PuPtIn (P-62m) by DFT (r2SCAN) => electric field gradient V$_{zz}$ at In 1.52 ×10²¹ V/m², unsigned quadrupole coupling constant (QCC) of In 28.4 MHz, maximum indium nuclear quadrupole resonance (NQR) frequency 4.65 MHz
Sr2Cu3AuSn4 (P-4m2) by DFT (r2SCAN) => unsigned quadrupole coupling constant (QCC) of Au 38.0 MHz, maximum gold nuclear quadrupole resonance (NQR) frequency 19.0 MHz